When Na2Li4CdCl8 (space group I4/mmm) is calculated with PBE+D3(BJ) (remark: doubtful: it includes the strain energy of another functional's geometry), the E<sub>mix</sub> (ref. Na<sub>6</sub>CdCl<sub>8</sub> and Li<sub>6</sub>CdCl<sub>8</sub>, both Fm-3m) is 26.39 meV/atom.